Calculated properties

According to optB88-vdW//rev-vdW-DF2, SiH(ads) → H(ads) + Si(ads) on Mo(110) at 10.7 nm⁻² O precoverage (supercell area of 1.12 nm²) (remark: not checked against measurements; the layer rearranges into a lower form than its reference; the layer has a lower arrangement that the search missed) has a reaction energy relative to isolated adsorbed species, without coadsorbate interactions of 0.14 eV. At the r2SCAN+rVV10//rev-vdW-DF2 level, the reaction CHCHO* → HCO* + CH* on Ru(10-15) (remark: not checked against measurements) shows a reaction energy relative to isolated adsorbed species, without coadsorbate interactions of -0.54 eV. At the r2SCAN+rVV10 level, the reaction O-[C5H13O2Si]* + HfCp2Me2 → O-Hf(C5H5)2Me* + [C5H13O2Si]Me (HfCp2Me2 = bis(cyclopentadienyl)dimethylhafnium) at a full inhibitor layer of trimethoxy(propyl)silane (bound by Si(nPr)(OMe)3 + H* → SiC5H13O2* + CH4O; 2.8 per nm²), less one molecule per cell, on amorphous SiO2 with 4.1 OH per nm² (1.45 nm² cell) (remark: not checked against measurements; one patch of a glass that a learned potential made; the slab has a lower form) shows a final-state energy with products adsorbed, relative to reactants at infinite separation of -0.39 eV and a reaction energy between isolated reactants and isolated products of -0.37 eV. According to optB88-vdW//r2SCAN+rVV10, the reaction MoCl5 → MoCl4* + Cl* at a full inhibitor layer of C6H6 (bound by C6H6 → C6H5* + ½ H2; 2.7 per nm²) on clean tungsten (110) surface (surface cell area 1.48 nm²) (remark: not checked against measurements; the inhibitors move aside, over an unknown barrier) has a final-state energy with products adsorbed, relative to reactants at infinite separation of -1.93 eV. According to optB88-vdW//rev-vdW-DF2, CH3C(O)CHCHCHC* → CH2C(O)CHCHCHC* + H* on Rh(211) (remark: not checked against measurements) has a reaction energy relative to isolated adsorbed species, without coadsorbate interactions of 0.14 eV. According to r2SCAN+rVV10//rev-vdW-DF2, Si2H6* → 2 SiH3* on acac-precovered Ir(111) (1.9 acac/nm²) (1.61 nm² cell, acac: acetylacetonate) (remark: not checked against measurements; an adsorbed state may be short-lived; only a state on top of the layer, and a chemisorbed one may have been missed; it may split as it lands; a bond is so stretched that an adsorbate may be little more than its pieces) has a reaction energy relative to isolated adsorbed species, without coadsorbate interactions of -4.51 eV. At the optB88-vdW//rev-vdW-DF2 level, the loss of one H atom from adsorbed SiHCl2 to the Si/Ti-terminated Ti5Si3(0001) surface, leaving SiCl2* and H* (remark: not checked against measurements; the program warned about an electronic state) shows a reaction energy relative to isolated adsorbed species, without coadsorbate interactions of -0.98 eV. According to RPBE//rev-vdW-DF2, the fragmentation Ta(HBr)NBr3(a) → TaNBr3(a) + HBr(a) on (10-11)-oriented ε-TaN with nitrogen termination (remark: this method puts whole depositions too far uphill) has a reaction energy relative to isolated adsorbed species, without coadsorbate interactions of -1.11 eV.